Calculated properties

[r²SCAN] melt-quenched amorphous InGaZnO4 (quench rate 3 K/ps), In atom (neighbours O at 2.10, 2.16, 2.19, 2.25, 2.25 and 2.43 Å; nearest metal In at 3.10 Å; 2.49 Å from the defect) at interstitial H (charge 0; as H on metal; nearest metals Zn at 1.8 Å, Zn at 1.9 Å, In at 2.5 Å, Ga at 2.8 Å and Zn at 3.4 Å) (remark: a learned potential made the glass; the structure isn't a minimum in HSE06; this method's Ga and In couplings were 30 to 70% too small in two measured radicals; the isotropic part lacks core polarization; this form is never the stable one in HSE06): isotropic hyperfine parameter a for In-115 = -78.1 MHz, A_min(¹¹⁵In) (hyperfine principal value of smallest magnitude) = -76.8 MHz, ¹¹⁵In hyperfine interaction along the principal axis of second-strongest coupling = -77.2 MHz, strongest principal hyperfine coupling to the indium-115 nucleus = -80.2 MHz